Simulation summary

According to r²SCAN, PdSn₃ (space group Cmce) (under biaxial strain of +3% in the (100) plane, other dimensions fixed) has a density of states within about 0.4 eV of the Fermi energy of 0.371 states/eV per atom and an average of the two in-plane principal stresses (tension taken as positive) of 4.711 GPa.
At the r²SCAN level, Zr₈SiC₃ (space group R3̄m) shows a density of states within about 0.4 eV of the Fermi energy of 0.504 states/eV per atom.
According to PBEsol+D3(BJ), In₂GaAs₃ (space group C2/m) has a density of states within about 0.4 eV of the Fermi energy of 0.328 states/eV per atom.
At the HSE level, PdCoNi₂Si₈ (space group R3̄m) (pressure: 6 GPa) shows a density of states within about 0.4 eV of the Fermi energy of 0.147 states/eV per atom.
At the LDA level, ordered Zr₀.₅Ti₁.₅CoNiGe₂ (space group Pm) (pressure: 4.5 GPa) shows a density of states within about 0.4 eV of the Fermi energy of 0.740 states/eV per atom.
At the LDA level, Ba₅YC₆ (space group C2/m) (in the Ba₅YO₆ lattice) shows a density of states within about 0.4 eV of the Fermi energy of 1.006 states/eV per atom.
According to HSE, Ba₆NiAu (space group P3̄1c) (applied [11̄00]–[0001] shear of +1.5%) has a density of states within about 0.4 eV of the Fermi energy of 0.762 states/eV per atom, an E_strained − E_unstrained of 0.263 meV/atom and a shear stress component of 0.109 GPa.
At the LDA level, Cd₄MnPd₅ (space group P4/mmm) (non-spin-polarized) shows a density of states within about 0.4 eV of the Fermi energy of 0.682 states/eV per atom and a total energy relative to the ferromagnetically initialized calculation of 871.3 meV per Mn atom.
At the HSE level, Ni₇PtSn₈ (space group P3̄m1) (-2.25% strain along the [11̄00] axis, no transverse cell relaxation) shows a density of states within about 0.4 eV of the Fermi energy of 0.340 states/eV per atom, an E_strained − E_unstrained of 5.049 meV/atom and a uniaxial stress σ (positive in tension) of -4.300 GPa.
According to vdW-DF2, TiNbMoCu (space group Pmmm) (under biaxial strain of +1.5% in the (001) plane, other dimensions fixed) has a density of states within about 0.4 eV of the Fermi energy of 0.991 states/eV per atom, an E_strained − E_unstrained of 6.512 meV/atom and an average of the two in-plane principal stresses (tension taken as positive) of 4.252 GPa.
According to HISS, Cr₃Pt₁₃ (space group Amm2) (in the Cr₃Ir₁₃ lattice) has a density of states within about 0.4 eV of the Fermi energy of 0.556 states/eV per atom, a spin polarization near EF of 29.51 % and a maximum local spin moment of 3.346 Bohr magnetons.
According to PBEsol+SOC, U₂Fe₃Sn (space group P6₃/mmc) (remark: doubtful) has a density of states within about 0.4 eV of the Fermi energy of 1.801 states/eV per atom, a maximum local spin moment of 1.286 Bohr magnetons and a maximum absolute local orbital moment of 0.526 Bohr magnetons.
At the HISS+SOC level, Ag₂CuIn₉ (space group C2/m) shows a density of states within about 0.4 eV of the Fermi energy of 0.302 states/eV per atom.
At the vdW-DF-C09 level, PtNi₈ (space group I4/mmm) (ferromagnetically ordered) shows a density of states within about 0.4 eV of the Fermi energy of 1.544 states/eV per atom, a spin polarization near EF of -60.27 % and a maximum local spin moment of 0.654 Bohr magnetons.
According to GGA-PBEsol, Zr₄Ni₄LiAg (space group P4/mnc) has a density of states within about 0.4 eV of the Fermi energy of 0.810 states/eV per atom and an energy relative to the P4/m ordering of 0.658 meV/atom.
At the LDA level, RuIn₂ (space group I4/mcm) (in the RuSn₂ lattice) shows a density of states within about 0.4 eV of the Fermi energy of 0.567 states/eV per atom.